{"compound": "AuScO2", "space_group": "R-3m", "method": "a learned potential, quasi-harmonic to first order, on a structure that the potential relaxed and DFT didn't", "coefficient of linear thermal expansion parallel to c at 300 K (machine learning force field) [×10⁻⁶ K⁻¹]": 0.1}
{"compound": "CaCo2B2", "space_group": "I4/mmm", "method": "a learned potential, quasi-harmonic to first order, on a structure that the potential relaxed and DFT didn't", "coefficient of linear thermal expansion parallel to c at 300 K (machine learning force field) [×10⁻⁶ K⁻¹]": 13.4}